Calculated properties

ωB97X-D3(BJ) predicts that the gas-phase TS for protolytic formation of WBr2I3 from WBr3I2 and HI with release of HBr (doublet pathway) has a distance between the H and Br atoms of the bond being made of 1.77 Å and a MBO(H···Br) for the bond being formed of 0.37.
ωB97X-D3(BJ) predicts that the pre-reaction complex of the gas-phase protolysis WBr5 + CH3CH(CH3)OH → W(CH3CH(CH3)O)Br4 + HBr (doublet state) has a H–Br separation for the bond created by the reaction of 2.63 Å and a Mayer bond order (MBO) of the H–Br bond created during the reaction of 0.00.